N vacancy in a stack of monoclinic HfO2(010) between TiN(001) electrodes with 3.7 more O per nm², in the interfacial atomic layer of the electrode at interface 1, 5 Ti nearest neighbours, areal density 9.4×10¹³ cm⁻²
functional: LAK
remark: one site in one model; only its sign was checked against measurements
electron barrier shift (positive for an increase in effective work function): 0.09 eV